Calculated properties

PBEsol ΔSCF on r²SCAN+rVV10 geometries gives an N atom (bonded to 2 H and N) of intact adsorbed N2H4 on (100)-oriented Si0.5Ge0.5 with a bare surface (tilted dimers, p(2×2) superstructure) (coverage 0.82 per nm²) (remark: one random arrangement of the alloy; less sure, as electrons probably drifted into a level that the hole pulls down) a core-level N 1s binding energy (from the vacuum level of the adsorbate-free surface, calibrated to one measured line) of 405.29 eV.

DFT (r2SCAN) predicts that Ta on Hf's site next to interstitial N in monoclinic HfO2 [P21/c] (charge 0, on the O site with 3 Hf at 2.04 to 2.14 Å, atom: N with 1 O at 1.49 Å, 1 Ta at 2.04 Å and 2 Hf at 2.16 to 2.22 Å, part of the defect) has a Bader charge of N (ground state) of -0.89 e.

PBEsol on rescaled r²SCAN geometries gives a free-standing 1.8 nm thick (10-10) film of Ni2Al3 [P-3m1] (16 atomic layers, both faces Al-terminated) (remark: not checked against measurements) an excess energy over the bulk crystal (0 K, surplus atoms referred to Al metal) of 0.152 eV/atom and an excess energy per nominal surface area (0 K, surplus atoms referred to Al metal) of 1.62 J/m².

HSE06 ΔSCF on r²SCAN+rVV10 geometries predicts that a surface Ga atom (bonded to 3 As, and to O of the adsorbate; 0.5 Å below the adsorbate-free surface's top heavy atom) beside intact adsorbed iPrOH on bare GaAs (110) substrate (coverage 0.74 per nm²) (remark: its lab check passed, but had no case like this; its calibration, in a metal, may not carry over) has a core-level Ga 2p3/2 binding energy (from the vacuum level of the adsorbate-free surface, calibrated to one measured line) of 1122.02 eV.

LAK on r²SCAN geometries gives a Ga atom (bonded to 4 O; 3.05 Å from the defect) at an O vacancy (charge +2; the missing O was bonded to 4 Zn; nearest metals Zn at 1.8 Å, Zn at 2.1 Å, Zn at 2.4 Å, Zn at 2.5 Å and Ga at 3.0 Å) in a-Ga-Zn-O (cation ratio Ga:Zn = 1:1) (remark: such values missed their lab check; a learned potential made the glass) a quadrupole coupling C_Q of ⁷¹Ga of -10.8 MHz.

rev-vdW-DF2 on r²SCAN+rVV10 geometries predicts that one Cs atom on free-standing graphene with a divacancy rebuilt as three pentagons and three heptagons (remark: not checked against measurements) has a barrier to pass through the sheet from where it lands of 14.00 eV.

PBEsol ΔSCF on HSE06 geometries predicts that a Ga atom (bonded to 3 As at 2.40 to 2.42 Å; 2.6 Å from the defect's centre; 1.4 Å into the In0.5Ga0.5As from the interface) at an As dangling bond (backed by two Ga and one In) with added F (charge 0; 0.9 Å into the In0.5Ga0.5As from the interface) in a stack of Al2O3 on In0.5Ga0.5As(110) (remark: atoms' shifts narrowly missed their lab check; one small model of the interface; the alloy is an ordered stand-in) has a core-level Ga 2p binding-energy shift (relative to the same atom without the defect) of -0.14 eV, an initial-state part of the Ga 2p shift (relative to the same atom without the defect) of 0.04 eV and a final-state (screening) part of the Ga 2p shift (relative to the same atom without the defect) of -0.18 eV.

r²SCAN on HSE06 geometries gives the As–Sc complex (As_N–Sc_Ga) in alpha-gallium nitride (charge +2, spin 1, about Cs symmetry, nucleus: Ga with 4 N at 1.92 to 1.97 Å, 5.01 Å from the atom with the most spin, mean of 2 alike) (remark: rough, as it's sensitive to the k-mesh; the isotropic part lacks core polarization; in a test radical the isotropic part was over 25% off the all-electron value) an isotropic ⁶⁹Ga hyperfine coupling a of -11.2 MHz and an axial ⁶⁹Ga hyperfine coupling b (A∥ = a + 2b) of 2.46 MHz.

HSE06 on r²SCAN geometries predicts that an In atom (neighbours O at 2.06, 2.18, 2.20, 2.21, 2.27 and 2.32 Å; nearest metal Ga at 3.08 Å; 6.27 Å from the defect) at an O vacancy holding one H (charge 0; as H on metal; the missing O was bonded to 3 In and 1 Zn; nearest metals Zn at 1.8 Å, In at 2.2 Å, In at 2.4 Å, In at 2.4 Å and Ga at 3.7 Å) in amorphous InGaZnO4 (remark: a learned potential made the glass; it may ionize in a larger cell; this form is never the stable one in HSE06) has a net s spin on the atom (in its PAW sphere) of 0.004 electrons, a net p spin on the atom (in its PAW sphere) of 0.002 electrons and a net d spin on the atom (in its PAW sphere) of 0.001 electrons.

DFT (r2SCAN) predicts that an O atom (bonded to 1 In and 2 Zn; to 1 In and 3 Zn without the defect; 3.09 Å from the defect) at an O vacancy (charge 0; the missing O was bonded to 1 In and 3 Zn; nearest metals Zn at 1.7 Å, Zn at 1.7 Å, Zn at 1.7 Å, In at 2.5 Å and In at 3.4 Å) in a-In-Zn-O (cation ratio In:Zn = 1:5) (remark: such values missed their lab check; a learned potential made the glass; the sign means little, as η is near 1) has a quadrupole coupling C_Q of ¹⁷O of 3.92 MHz and a field-gradient asymmetry η of 0.96.

DFT (r2SCAN) predicts that the B–O complex (B_Al–O_N) in wurtzite aluminum nitride (charge 0, Cs symmetry) has a mean distance from B to 3 N neighbours (for the defect's B) of 1.604 Å, a mean distance from O to 3 Al neighbours (for the defect's O) of 1.826 Å and a net spin moment of 1 μB.

optB88-vdW//rev-vdW-DF2 predicts that the reaction Cu(acac)2* → Cu(CH3C(O)CHC(CH2)O)(acac)* + H* on Al-terminated θ-CuAl2(001) (acac: acetylacetonate) (remark: this method puts whole depositions too far uphill; the surface itself rearranges; a bond is so stretched that an adsorbate may be little more than its pieces) has a reaction energy (each species adsorbed separately) of -0.65 eV.

B3LYP-D4/C-PCM gives the aqueous oxidation of the Si-H bond of Si(CH3)3-H (a cluster model of hydrogen-rich SiC or SiCO) by peracetic acid (3 further explicit waters, etchant at 1 mol/L, one-step oxidation) (remark: this method missed its lab check; B3LYP-D4 and ωB97M-V disagree, so the saddle may be misplaced) a Gibbs energy rise at 25 °C (between the two points that set ωB97M-V's barrier) of 89.7 kJ/mol.

r²SCAN with semicore states predicts that an O atom (bonded to 3 Ga at 1.85 to 1.92 Å) in amorphous Ga2O3 (defect-free, quenched sample 5) (remark: such values missed their lab check; a learned potential made the glass) has a quadrupole coupling C_Q of ¹⁷O of 5.76 MHz.

DFT (r2SCAN) predicts that an O atom (bonded to 2 In and 2 Ga; 3.36 Å from the defect) at an O vacancy holding one H (charge +1; as H on metal; the missing O was bonded to 1 In and 2 Ga; nearest metals Ga at 1.7 Å, In at 2.1 Å, Ga at 2.3 Å, Ga at 3.2 Å and Ga at 3.4 Å) in a-In-Ga-O (cation ratio In:Ga = 1:5) (remark: such values missed their lab check; a learned potential made the glass) has a quadrupole coupling C_Q of ¹⁷O of 2.79 MHz and a field-gradient asymmetry η of 0.29.

DLPNO-CCSD(T)/CBS//B3LYP-D4 plus ωB97M-V/SMD solvation predicts that the aqueous wet-etch step in which water breaks the Si-F bond of the post-halogen-etch silicon model cluster Si(SiH3)3-F (no further explicit waters, etchant at 1 mol/L, direct path with no adduct) (remark: this method missed its lab check) has a Gibbs energy barrier at 25 °C (largest rise from the reactants or any minimum reached first) of 140.7 kJ/mol and a log10 of the Eyring rate per bond in s⁻¹ (25 °C, in pure water) of -11.8.

transition-state theory with Eckart tunneling on ωB97M-V//ωB97X-D3(BJ) gives the gas-phase abstraction Rh(EtCp)(cod) + CH3 → Rh(cyclo[CH2CH2CHCHCH2CHCHCH])(EtCp) + CH4 (cod: 1,5-cyclooctadiene) (remark: not checked against measurements) a log10 of the rate constant in cm³ molecule⁻¹ s⁻¹ (100 °C, high-pressure limit) of -17.7, a log10 of the rate constant in cm³ molecule⁻¹ s⁻¹ (200 °C, high-pressure limit) of -16.9, a log10 of the rate constant in cm³ molecule⁻¹ s⁻¹ (300 °C, high-pressure limit) of -16.2 and a log10 of the rate constant in cm³ molecule⁻¹ s⁻¹ (400 °C, high-pressure limit) of -15.8.

optB86b-vdW on r²SCAN geometries gives Co on the Al site in cubic rhodium aluminide [Pm-3m] (rich limits set by the pure elements or spontaneous vacancies, ignoring other compounds) (remark: not checked against measurements) a solution energy (Rh-rich, Co from bulk Co) of 0.19 eV and a solution energy (Al-rich, Co from bulk Co) of 1.92 eV.

DD-PBE0 on HSE06 geometries gives Co on Hf's site in HfSiO4 [I41/amd] (charge +1, spin 3, about C1 symmetry, nucleus: O with 1 Si at 1.63 Å, 1 Co at 1.97 Å and 1 Hf at 2.25 Å, 1.97 Å from the atom with the most spin) (remark: a lower, rearranged state exists; the ground state is unsure) an isotropic ¹⁷O hyperfine coupling a of -12.8 MHz, an axial ¹⁷O hyperfine coupling b (A∥ = a + 2b) of 1.97 MHz and a net spin on the atom (in its Voronoi cell) of 0.117 electrons.

DD-RSH-CAM gives the Ta interstitial in hexagonal lanthanum oxide [P-3m1] (remark: a lower state may be missing; spin-orbit coupling matters here, and is left out; less sure for a partly filled d or f shell; r2SCAN misplaces the host's 4f levels; the host's gap may be too wide; this method missed its lab check) a transition level above valence band (0/-1) of 5.54 eV and a transition level below conduction band (0/-1) of 0.69 eV.

hybrid DFT (HSE06) gives Re on the Al site in magnesium aluminate spinel [Fd-3m] (with the pure elements as reservoirs) (remark: a hybrid suits this metal reservoir poorly; not checked against measurements) a formation energy with Fermi level at valence band top (charge -1) of 12.71 eV and a formation energy with Fermi level at valence band top (charge -2) of 19.59 eV.

r²SCAN ΔSCF gives a random atom in amorphous In-Ga-Zn oxide (In:Ga:Zn = 1:1:4) (defect-free) (remark: not checked against measurements; a learned potential made the glass) a core-level Ga 2p binding-energy shift (relative to its element's mean in the defect-free film, mean over 12 sites) of 0.00 eV, a core-level Ga 2p binding-energy shift (relative to its element's mean in the defect-free film, lowest of 12 sites) of -0.40 eV, a core-level Ga 2p binding-energy shift (relative to its element's mean in the defect-free film, highest of 12 sites) of 0.45 eV, a scatter (1σ) of the core-level Ga 2p binding-energy shift (over 12 sites) of 0.25 eV, a core-level In 3d binding-energy shift (relative to its element's mean in the defect-free film, mean over 12 sites) of -0.05 eV and a core-level In 3d binding-energy shift (relative to its element's mean in the defect-free film, lowest of 12 sites) of -0.31 eV.

DFT (r2SCAN) gives N_O near the Al2O3/Al0.25Ga0.75N(0001) interface (1.1 Å into the amorphous Al2O3 from interface 2, the N face, (000-1), of Al0.25Ga0.75N against Al2O3, at a site bonded to 3 Al) (remark: one site in one model; the same calculation in HSE06 missed its lab check) an effective correlation energy U (charge 0) of 1.47 eV.

r²SCAN+rVV10 gives the reaction La-O + CH3OH → La-OCH3 + H-O of one molecule with one La-O bond in a-La2Si2O7 (at one 2.36 Å bond picked for a low transition state, with the attacked La bonded to 6 O, and the leaving O to 1 Si and 2 La at angles of 101° and 165° to the bond) (remark: a learned potential made the glass; other bonds change too) a zero-point correction to the energy of the molecule beside the bond before it reacts (relative to the free gas and the empty glass) of 0.08 eV, a zero-point correction to the transition-state energy (relative to the free gas and the empty glass) of 0.02 eV and a zero-point correction to the reaction energy (from the free gas and the empty glass) of 0.07 eV.

DFT (r2SCAN) gives diffusion of the pair of substitutional S and a vacancy on Ni sites along the Σ5 (310)[001] symmetric tilt grain boundary in fluorite NiSi2 (remark: not checked against measurements; a path might leave an antisite behind; the defect's lowest form includes an antisite, and might come apart; a lower path may exist) a migration barrier in the easiest direction minus the bulk's of 0.36 eV and a migration barrier in the easiest direction minus the bulk's, plus the segregation energy of -2.63 eV.

HSE06 ΔSCF on HSE06+D3(BJ) geometries predicts that an O atom (bonded to 1 Se at 1.72 Å and 1 Hf at 2.12 Å with an angle of 155°; 0.0 Å from the defect's centre; 0.3 Å into the amorphous HfO2 from the interface) at an O dangling bond (backed by one Hf) (charge +1; 0.3 Å into the amorphous HfO2 from the interface) in a stack of amorphous HfO2/monolayer WSe2 stack (remark: atoms' shifts narrowly missed their lab check; one small model of the interface; includes a wider rearrangement of the stack; atoms move off their sites) has a core-level O 1s binding-energy shift (relative to the same atom without the defect) of 0.61 eV.

PBE0-D3(BJ)/SMD//B3LYP-D4 predicts that Ge-Ge bond cleavage in Ge(OH)3-GeH3 (a cluster model of germanium) by NH2O⁻ in aqueous solution (3 further explicit waters, etchant at 1 mol/L, associative path) (remark: this method missed its lab check; the change with temperature is unreliable; ωB97M-V's barriers for Ge and SiGe are far above those from measured etch rates) has a log10 of the Eyring rate per bond in s⁻¹ (80 °C, 1 mol/L of etchant) of 0.0.

PBEsol on HSE06 geometries predicts that the P–vacancy complex (P_Si–V_C) in 3C-silicon carbide [F-43m] (3C polytype, charge 0, spin 1/2, about Cs symmetry, nucleus: P with 3 C at 1.86 Å, part of the defect, 3.19 Å from the atom with the most spin) (remark: another electronic state than HSE06's) has a net spin on the atom (in its Voronoi cell) of 0.012 electrons.

r²SCAN-D4/SMD//B3LYP-D4 gives the aqueous cleavage of the Ta-O bond of TaO(OH)2-OTaO(OH)2 (a cluster model of Ta2O5) by HF2⁻ (2 further explicit waters, etchant at 1 mol/L, a path on which the metal first binds the new group) (remark: this method missed its lab check; the metal has fewer neighbors than in many solids, so may react far more easily than its film; the metal may hold too few waters; ωB97M-V's barriers on metals are below measured ones; forms with a further bridge, which can be much lower, were left out) a Gibbs energy barrier at 25 °C (largest rise from the reactants or any minimum reached first) of 67.0 kJ/mol and a log10 of the Eyring rate per bond in s⁻¹ (25 °C, 1 mol/L of etchant) of 1.1.

r²SCAN+rVV10 gives polar orthorhombic HfO2 (space group Pca2_1) with 12.5% of the cations replaced by Y and 6.25% by W (stress-free, one quasi-random Hf26Y4W2O64 cell, uniform polarization reversal with the polar and spacer layers swapping roles) (remark: another path to the same state is lower) a volume per cation site (at the transition state) of 35.92 Å³ and a calculated band gap (at the transition state) of 3.07 eV.

CCSD(T)//ωB97X-D3(BJ) predicts that gaseous MoO2(NEtMe) (name: (ethylmethylamido)dioxomolybdenum) (remark: not checked against measurements) has a vertical ionization energy of 8.16 eV, an adiabatic ionization energy of 7.84 eV, a vertical electron affinity of 1.41 eV, an adiabatic electron affinity of 1.59 eV and an anion vertical detachment energy of 1.57 eV.

LAK on r²SCAN geometries gives an O atom (bonded to 1 In and 2 Ga; 3.24 Å from the defect) at an O vacancy (charge +2; the missing O was bonded to 1 In and 2 Ga; nearest metals Ga at 2.2 Å, Ga at 2.3 Å, In at 2.5 Å, Ga at 2.8 Å and Ga at 3.6 Å) in a-In-Ga-O (cation ratio In:Ga = 1:1) (remark: such values missed their lab check; a learned potential made the glass) a quadrupole coupling C_Q of ¹⁷O of 4.54 MHz.